BCl3(ads) → BCl2(ads) + Cl(ads) on the Ru(0001) surface
functional: harmonic transition-state theory on optB88-vdW//rev-vdW-DF2
remark: the same calculation in rev-vdW-DF2 missed its lab check on barriers
log10 k_fwd (s⁻¹) at 200 °C: 12.4
log10 k_fwd (s⁻¹) at 300 °C: 12.4
log10 k_fwd (s⁻¹) at 400 °C: 12.5
300 °C reverse rate constant per site at unit coverages, log10(k/s⁻¹): 4.4
log10 of the reactive sticking coefficient at 300 °C: 0.0

amorphous In-Ga-Zn oxide (In:Ga:Zn = 4:2:3), O atom (bonded to 1 In, 1 Ga and 2 Zn at 1.91 to 2.25 Å), defect-free, quenched sample 6
functional: r2SCAN with semicore states
remark: such values missed their lab check; a learned potential made the glass
¹⁷O quadrupolar coupling constant C_Q: -2.62 MHz

fluorinated monoclinic HfO2(-111) surface at a F coverage of 18.3 nm⁻², ligand transfer F* + BBr3 → Br* + BFBr2, which hands Br to a top Hf atom (originally bonded to 5 F and 3 O), 1.31 nm² surface cell
functional: HSE06-D3(BJ)//r2SCAN+rVV10
remark: not checked against measurements; a surface atom is also pulled from its site; the product has a lower form; the starting site has a lower form; the surface is metastable, as it has a lower form
reaction energy from the separated reactants to the separated products: 0.04 eV
desorption energy of the gaseous reaction product: 0.53 eV

cubic scandium trialuminide (Pm-3m, No. 221), vacancy-mediated migration of Co, replacing aluminum, paired with a vacancy on the Al sublattice, rich limits from elemental solids or vacancy formation energy falling to zero, secondary compounds ignored
functional: RPBE on r2SCAN geometries
remark: the same calculation in r2SCAN missed its lab check; diffusion in real samples may be far faster
activation energy of diffusion with equilibrium vacancies, Al-rich: 2.73 eV
activation energy of diffusion with equilibrium vacancies, Sc-rich: 2.15 eV